Computed values

At the r2SCAN level, ScAuAg (I4mm) (under uniaxial strain of +2% in the [110] direction) shows a volume of 18.6 Å³/atom.

At the r2SCAN level, HgZnSeS (Cc) (-1.2% uniaxial strain along [010]) shows a volume of 24.0 Å³/atom.

At the PBEsol level, RbNa$_{2}$BiBr$_{6}$ (R3) shows a volume of 34.1 Å³/atom.

According to HSE06, ZrTiTa$_{2}$Ge$_{2}$ (I4mm) has a volume of 17.8 Å³/atom.